{"compound": "wurtzite AlN(0001) capacitor with shorted IrAl(110) electrodes", "system": "8 cation planes thick, CsCl-type IrAl strained to fit the film, abrupt single-domain model", "method": "PBEsol on r²SCAN+rVV10 geometries", "remark": "the same calculation in HSE06 missed its lab check; the electrode is strained by up to 5.8%; sensitive to the k-mesh", "electron injection barrier at the electrode from which the polarization points away [eV]": 2.57, "electron injection barrier at the electrode to which the polarization points [eV]": 2.58, "hole Schottky barrier height with polarization pointing away from the interface [eV]": 1.65, "hole barrier height for polarization directed toward the interface [eV]": 1.64}
{"compound": "ferroelectric t-BaTiO₃(001) (P4mm) between (001)-oriented platinum plates with no voltage across them", "system": "13 cation planes thick, ending in BaO, fcc Pt strained to fit the film, abrupt single-domain model", "method": "PBEsol on r²SCAN+rVV10 geometries", "remark": "the same calculation in HSE06 missed its lab check", "electron injection barrier at the electrode from which the polarization points away [eV]": 0.46, "electron injection barrier at the electrode to which the polarization points [eV]": 0.84, "hole Schottky barrier height with polarization pointing away from the interface [eV]": 1.37, "hole barrier height for polarization directed toward the interface [eV]": 1.00}
{"compound": "short-circuited Ti(0001)/wurtzite Ga₀.₆₇Sc₀.₃₃N(0001)/Ti(0001) capacitor", "system": "8 cation planes thick, ordered alloy with zigzag chains of the rarer cation, hcp Ti strained to fit the film, single domain", "method": "r²SCAN+rVV10", "remark": "the same calculation in HSE06 missed its lab check; an electrode reconstructed; an interface reacted", "electron injection barrier at the electrode from which the polarization points away [eV]": 1.00, "electron injection barrier at the electrode to which the polarization points [eV]": 1.61, "hole Schottky barrier height with polarization pointing away from the interface [eV]": 2.48, "hole barrier height for polarization directed toward the interface [eV]": 1.88}
{"compound": "ferroelectric t-PbTiO₃(001) (P4mm) between (001)-oriented platinum plates with no voltage across them", "system": "17 cation planes thick, ending in PbO, fcc Pt strained to fit the film, abrupt single-domain model, with La in place of all the outermost cations at its top interface, polarized toward the top interface", "method": "HSE06 band edges on the r²SCAN+rVV10 line-up", "remark": "this method missed its lab check; carriers spilled into the film in r2SCAN+rVV10, so barriers and fields reflect a pinned band edge, not the interface", "electron injection barrier at the electrode from which the polarization points away [eV]": 1.57, "electron injection barrier at the electrode to which the polarization points [eV]": 0.05, "hole Schottky barrier height with polarization pointing away from the interface [eV]": 1.28, "hole barrier height for polarization directed toward the interface [eV]": 2.81}